Crystal; Symmetry; Case; Theory; Remark; Result; observed
Zn₃Ag₃Si₂; Pmm2, no. 25; -; DFT (r2SCAN); -; DOS near EF (about ±0.2 eV) 0.294 states/eV per atom; -
L12 Rh₃V; -; uniaxially strained by +1.6% along [001]; DFT-PBEsol; -; "DOS near EF (about ±0.2 eV) 0.615 states/eV per atom; mean Fermi speed 4.710 10⁵ m/s; strain energy 3.520 meV atom⁻¹; uniaxial stress σ (positive in tension) 5.374 GPa"; -
AuPt; P4/mmm, no. 123; -; revPBE; -; "DOS near EF (about ±0.2 eV) 0.825 states/eV per atom; mean Fermi speed 4.759 10⁵ m/s"; -
AlTi; P4/nmm, no. 129; uniaxially strained by +3% along [110]; DFT-PBE; -; DOS near EF (about ±0.2 eV) 0.942 states/eV per atom; -
AlW₄Nb₂Ta; P4/mmm, no. 123; +1.2% isotropic strain within the (110) plane; DFT (r2SCAN); -; "DOS near EF (about ±0.2 eV) 0.817 states/eV per atom; strain energy 4.707 meV atom⁻¹; mean in-plane stress (negative in compression) 3.711 GPa"; -
NiAgAsCl; R3m, no. 160; -; DFT-PBEsol; -; "DOS near EF (about ±0.2 eV) 0.576 states/eV per atom; mean Fermi speed 3.443 10⁵ m/s"; -
In₃Pd₂; P3̄m1, no. 164; -; DFT-PBE; -; DOS near EF (about ±0.2 eV) 0.285 states/eV per atom; -
ordered CoGe₀.₅Si₀.₅; P4/mmm, no. 123; -; AM05; -; "DOS near EF (about ±0.2 eV) 0.599 states/eV per atom; mean Fermi speed 3.378 10⁵ m/s; near-EF spin polarization -6.04 %; maximum spin magnetic moment on a single atom 0.417 μB"; -
Tl₂Ni₃CrSe₄; P4̄m2, no. 115; uniaxially strained by -0.5% along [001]; DFT-PBE; -; "DOS near EF (about ±0.2 eV) 0.921 states/eV per atom; near-EF spin polarization 39.61 %; maximum spin magnetic moment on a single atom 2.802 μB"; -
CdPr₃C; Pm3̄m, no. 221; with the lattice vectors of Pr₃AlC; PBE+U; -; "DOS near EF (about ±0.2 eV) 0.952 states/eV per atom; near-EF spin polarization -1.44 %; maximum spin magnetic moment on a single atom 1.991 μB"; -
RhAg3Sn4; P2/m; -; DFT-PBEsol; -; DOS near EF (about ±0.2 eV) 0.426 states/eV per atom; -
TiSeTe; P6̄m2, no. 187; -; PW91; -; DOS near EF (about ±0.2 eV) 0.592 states/eV per atom; -
In; I41/amd; -; DFT (r2SCAN); -; DOS near EF (about ±0.2 eV) 0.538 states/eV per atom; -
TiCoZn2; Fm-3m; -; DFT-PBEsol; -; "DOS near EF (about ±0.2 eV) 0.548 states/eV per atom; mean Fermi speed 3.598 10⁵ m/s"; -
ordered Zr₀.₅Ti₀.₅N; P4/mmm, no. 123; +2.4% isotropic strain within the (001) plane; DFT (r2SCAN); -; "DOS near EF (about ±0.2 eV) 0.440 states/eV per atom; mean Fermi speed 7.015 10⁵ m/s"; -
B2 FeV; -; -; DFT-PBE; -; "DOS near EF (about ±0.2 eV) 1.315 states/eV per atom; mean Fermi speed 2.847 10⁵ m/s; near-EF spin polarization 60.54 %; maximum spin magnetic moment on a single atom 0.916 μB"; ordered moment 0.91 μB (for Fe, ordered alloy, average Fe moment)
Ti₂BaKO₆; P4/mmm, no. 123; +0.8% isotropic strain within the (001) plane; WC; -; DOS near EF (about ±0.2 eV) 0.482 states/eV per atom; -
CoHf; Pm3̄m, no. 221; with the lattice vectors of TiCo; DFT-PBEsol; -; "DOS near EF (about ±0.2 eV) 0.939 states/eV per atom; maximum spin magnetic moment on a single atom 0.000 μB"; -
gamma-TiCu; P4/nmm; -; LDA (VWN); -; "DOS near EF (about ±0.2 eV) 0.621 states/eV per atom; mean Fermi speed 3.669 10⁵ m/s"; -
Pd₂PbO₃; Cmmm, no. 65; at 4 GPa; SCAN; -; DOS near EF (about ±0.2 eV) 0.499 states/eV per atom; -
Si₃CGe₂; P3m1, no. 156; -; DFT (LDA); -; DOS near EF (about ±0.2 eV) 0.134 states/eV per atom; -
Pb₃Y; Pm3̄m, no. 221; -; optB88-vdW; doubtful; DOS near EF (about ±0.2 eV) 0.577 states/eV per atom; -
α-W₂C; P3̄m1, no. 164; +1.6% biaxial strain parallel to (0001), zero out-of-plane strain; DFT-PBEsol; -; "DOS near EF (about ±0.2 eV) 0.468 states/eV per atom; mean Fermi speed 6.792 10⁵ m/s; strain energy 13.49 meV atom⁻¹; mean in-plane stress (negative in compression) 10.37 GPa"; -
NbW2Mo3; C2/m; -1.6% biaxial strain in the (001) plane; DFT (LDA); -; "DOS near EF (about ±0.2 eV) 0.479 states/eV per atom; mean in-plane stress (negative in compression) -9.028 GPa"; -